Computed values

With rev-vdW-DF2//r²SCAN+rVV10, we obtain for the reaction Ru(cymene)(chd) → Ru(chd)* + cymene* (Ru(cymene)(chd) = (1,3-cyclohexadiene)(p-cymene)ruthenium) at a full inhibitor layer of butanethiol (bound by BuSH → C4H9S* + ½ H2; 5.6 per nm²) on bare TiN(100) slab (A = 1.78 nm² per cell) (remark: not checked against measurements; a structure isn't fully relaxed; a surface atom is drawn up, over an unknown barrier; its electronic state is in doubt; the reference layer relaxed to a lower form; the top may be a constrained point on the way into the layer) an ETS − E(separated reactants) of 8.38 eV and a shift of the transition-state energy by the inhibitor, inhibited less uninhibited surface, each at its best site of 8.35 eV. Calculations on the reaction O-H* + Al(iBu)3 → O-Al(iBu)2* + isobutane (Al(iBu)3 = triisobutylaluminium) at a full inhibitor layer of (dimethylamino)trimethylsilane (bound by SiMe3(NMe2) + H* → SiC3H9* + C2H7N; 2.8 per nm²) on amorphous SiO2 with 4.1 OH per nm² (1.45 nm² cell) with ωB97M-V//r²SCAN+rVV10 (remark: not checked against measurements; one patch of a glass that a learned potential made; the slab has a lower form) yield an ETS − E(separated reactants) of 0.87 eV, an activation barrier relative to the adsorbed state of 1.70 eV, a shift of the transition-state energy by the inhibitor, inhibited less uninhibited surface, each at its best site of 1.81 eV, a reaction energy to the adsorbed products, relative to the separated reactants of -2.14 eV and a ΔE, separated reactants → separated products of -1.68 eV. Calculations on the reaction O-[C3H9Si]* + InCp → O-In* + [C3H9Si]C5H5 (InCp = (cyclopentadienyl)indium) at a full inhibitor layer of (dimethylamino)trimethylsilane (bound by SiMe3(NMe2) + H* → SiC3H9* + C2H7N; 2.5 per nm²), less one molecule per cell, on amorphous HfO2 surface bearing 6.7 OH groups per nm² (A = 1.19 nm² per cell) with rev-vdW-DF2//r²SCAN+rVV10 (remark: not checked against measurements; one patch of a glass that a learned potential made) yield an ETS − E(separated reactants) of 1.96 eV, an activation barrier relative to the adsorbed state of 2.57 eV, a reaction energy to the adsorbed products, relative to the separated reactants of 0.96 eV and a ΔE, separated reactants → separated products of 1.42 eV. Calculations on the reaction MoCl5 → MoCl4* + Cl* at a full inhibitor layer of butylphosphonic acid (bound by BuPO3H2 + OH* → PC4H10O3* + H2O; 3.4 per nm²) on native oxide of molybdenum, modeled as amorphous MoO3 with 4.1 OH per nm² (A = 1.46 nm² per cell) with r²SCAN+rVV10 (remark: not checked against measurements; a lower path may exist; a structure isn't fully relaxed; from a constrained structure, not a true saddle; may be too low, as electrons probably enter the slab's coarsely sampled conduction band; one patch of a glass that a learned potential made) yield an ETS − E(separated reactants) of -0.34 eV, an activation barrier relative to the adsorbed state of 0.84 eV and a shift of the transition-state energy by the inhibitor, inhibited less uninhibited surface, each at its best site of 0.44 eV. With rev-vdW-DF2//r²SCAN+rVV10, we obtain for the reaction [C4H9S]* + AlEt3 → Et* + [C4H9S]AlEt2 (AlEt3 = triethylaluminium) at a full inhibitor layer of butanethiol (bound by BuSH → C4H9S* + ½ H2; 6.1 per nm²) on clean W(110) (A = 1.48 nm² per cell) (remark: not checked against measurements; an inhibitor lifts off the surface, over an unknown barrier; from a constrained structure, not a true saddle) an ETS − E(separated reactants) of 4.06 eV and an activation barrier relative to the adsorbed state of 4.52 eV. With rev-vdW-DF2//r²SCAN+rVV10, we obtain for the reaction [C2H4S2]H* + Ru(EtCp)2 → [C2H4S2]Ru(EtCp)* + EtCpH (Ru(EtCp)2 = bis(ethylcyclopentadienyl)ruthenium) at a full inhibitor layer of 1,2-ethanedithiol (bound by ethanedithiol + NH2* → C2H5S2* + NH3; 3.4 per nm²), less one molecule per cell, on amorphous Si3N4 with 4.3 NH2 and 4.3 NH per nm² (1.16 nm² cell) (remark: not checked against measurements; a lower path may exist; its edge-sharing tetrahedra may be unusually reactive; one patch of a glass that a learned potential made; the reference layer relaxed to a lower form; the slab has a lower form) an ETS − E(separated reactants) of 0.85 eV and an activation barrier relative to the adsorbed state of 1.63 eV. Calculations on the reaction TiBr4 → TiBr3* + Br* at a full inhibitor layer of (dimethylamino)trimethylsilane (bound by SiMe3(NMe2) → SiC5H14N* + ½ H2; 1.9 per nm²), less one molecule per cell, on clean Ru(0001) (A = 1.57 nm² per cell) with rev-vdW-DF2//r²SCAN+rVV10 (remark: not checked against measurements; an unconfirmed saddle; the inhibitors move aside, over an unknown barrier) yield an ETS − E(separated reactants) of -3.31 eV, an activation barrier relative to the adsorbed state of 0.49 eV and a shift of the transition-state energy by the inhibitor, inhibited less uninhibited surface, each at its best site of 0.42 eV. With r²SCAN+rVV10, we obtain for the reaction O-H* + MoCl5 → O-MoCl4* + HCl at a full inhibitor layer of (dimethylamino)trimethylsilane (bound by SiMe3(NMe2) + H* → SiC3H9* + C2H7N; 3.3 per nm²), less one molecule per cell, on Si0.5Ge0.5(100):OH,H with OH on Si and H on Ge in each dimer, alternating sides along the row (A = 1.22 nm² per cell) (remark: not checked against measurements; an electron may have moved between the precursor and the surface; one random arrangement of the alloy) an ETS − E(separated reactants) of -0.18 eV, an activation barrier relative to the adsorbed state of 0.94 eV and a shift of the transition-state energy by the inhibitor, inhibited less uninhibited surface, each at its best site of 0.81 eV. With rev-vdW-DF2//r²SCAN+rVV10, we obtain for the reaction Ru(EtCp)2 → C14H17Ru* + H* (by C-H scission; Ru(EtCp)2 = bis(ethylcyclopentadienyl)ruthenium) at a full inhibitor layer of 1,2-ethanedithiol (bound by ethanedithiol → C2H5S2* + ½ H2; 6.1 per nm²) on clean Cu(111) (A = 1.48 nm² per cell) (remark: not checked against measurements; a surface atom is drawn up, over an unknown barrier; from a constrained structure, not a true saddle) an ETS − E(separated reactants) of 2.20 eV, an activation barrier relative to the adsorbed state of 2.84 eV and a shift of the transition-state energy by the inhibitor, inhibited less uninhibited surface, each at its best site of 1.86 eV. Calculations on the reaction C3H9Si* + H2O → C3H10OSi + H* at a full inhibitor layer of (dimethylamino)trimethylsilane (bound by SiMe3(NMe2) + H* → SiC3H9* + C2H7N; 2.8 per nm²) on w-CoO(0001) with a bridging OH density of 5.7 × 10¹⁴ cm⁻² (Co native oxide model) (A = 1.40 nm² per cell) with rev-vdW-DF2//r²SCAN+rVV10 (remark: r2SCAN+rVV10 missed its lab check on layers' densities and losses; a higher saddle may lie on the way; a lower path may exist; the saddle covers only part of the step; this method nearly closes the oxide's gap) yield an ETS − E(separated reactants) of 0.75 eV. Calculations on the reaction MoOF3* + H2 → MoHF3(OH)* on AlN(0001), with NH2 on three in four of the top Al atoms and NH3 on the rest, carrying the product of N-H* + MoOF4 → N-MoOF3* + HF (1.00 nm² cell) with optB88-vdW//r²SCAN+rVV10 (remark: not checked against measurements; the polar slab has an unscreened field; the precursor's own reaction is doubtful; the reference surface relaxed to a lower form) yield an ETS − E(separated reactants) of 1.78 eV and a reaction energy to the adsorbed products, relative to the separated reactants of 0.92 eV. With rev-vdW-DF2//r²SCAN+rVV10, we obtain for the reaction MoO2Cl2 → MoO2Cl2* (between the inhibitors) at a full inhibitor layer of pyridine (bound by pyridine → C5H4N* + ½ H2; 4.6 per nm²) on clean Mo(110) (A = 1.54 nm² per cell) (remark: not checked against measurements; the inhibitors move aside, over an unknown barrier; the top may be a constrained point on the way into the layer; the top may be too high) an ETS − E(separated reactants) of -0.39 eV.